Simulation summary

Q: What does GGA-PBEsol give for Ge2 Rh1 Zn3 Zr3 (P6̄2m)?
A: The DOS within ~0.2 eV of EF is 0.341 states/eV per atom, the GH is 75.70 GPa, the Hill-averaged Young's modulus is 192.1 GPa, the elastic stiffness c11 is 219.1 GPa, the elastic stiffness c12 is 76.90 GPa and the elastic stiffness c13 is 111.8 GPa.